| Crystal | Space group | Method | E_form [eV per atom] |
|---|---|---|---|
| AgPd2Ba8 | #12 | DFT (r2SCAN) | -0.2 |
| C6H8FeN8O2S2 | #15 | r2SCAN+rVV10 | -0.1 |
| Li2Mn3I8 | R-3m | r2SCAN+U+rVV10 | -1.0 |
| Ba2UAs3 | C2/m | r2SCAN+rVV10 | -1.3 |